First-principles data

When SnGeSe2 (space group Pmn21) (+1.6% biaxial strain in the (010) plane, other dimensions held) is calculated with WC, the hole effective mass m$_h$* harmonically averaged over directions is 0.253 mₑ.

When monoclinic Al$_3$B$_5$N$_8$ (space group Cm, monoclinic) (-1% uniaxial strain along [100]) is calculated with optB88-vdW, the hole effective mass m$_h$* harmonically averaged over directions is 0.748 mₑ.

When hexagonal Pb$_2$KPCl$_2$ (space group P-6m2, hexagonal) is calculated with PBE+D3(BJ), the hole effective mass m$_h$* harmonically averaged over directions is 0.627 mₑ, the G$_H$ is 15.20 GPa, the polycrystalline Young's modulus (Hill) is 39.70 GPa, the second-order elastic constant C$_{11}$ is 47.48 GPa and the second-order elastic constant C$_{12}$ is 27.40 GPa.

We ran GGA-PBE on Sb2O2Te (space group R3m) (remark: doubtful) and found that its hole effective mass m$_h$* harmonically averaged over directions is 0.197 mₑ.

We ran r²SCAN on orthorhombic HfLaNO$_2$ (space group Pmma, orthorhombic) (on the lattice of LaTiNO2) and found that its hole effective mass m$_h$* harmonically averaged over directions is 0.568 mₑ.

We ran GGA-PBEsol on rhombohedral YRbF$_4$ (space group R-3m, rhombohedral) (remark: doubtful) and found that its hole effective mass m$_h$* harmonically averaged over directions is 4.978 mₑ.

When tetragonal CdBaSbF (space group P4/nmm, tetragonal) is calculated with GGA-PBEsol (remark: doubtful: the gap is so narrow that the bands may be inverted), the hole effective mass m$_h$* harmonically averaged over directions is 0.304 mₑ.

When orthorhombic NbScSr$_2$O$_6$ (space group Amm2, orthorhombic) (-1.5% biaxial strain in the (010) plane) is calculated with GGA-PBEsol (remark: doubtful), the hole effective mass m$_h$* harmonically averaged over directions is 0.793 mₑ.

When hexagonal Mo$_2$K$_3$O$_7$Br (space group P6$_3$/mmc, hexagonal) is calculated with RPBE, the hole effective mass m$_h$* harmonically averaged over directions is 7.702 mₑ.

When monoclinic NbTaO$_5$ (space group P2$_1$/m, monoclinic) (at 8 GPa) is calculated with GGA-PBEsol, the hole effective mass m$_h$* harmonically averaged over directions is 2.029 mₑ.

When tetragonal NbScO$_4$ (space group P-4m2, tetragonal) is calculated with optB86b-vdW, the hole effective mass m$_h$* harmonically averaged over directions is 1.278 mₑ.

We ran SCAN on cubic Zr$_2$BiNaO$_6$ (space group Fm-3m, cubic) (remark: doubtful) and found that its hole effective mass m$_h$* harmonically averaged over directions is 1.740 mₑ.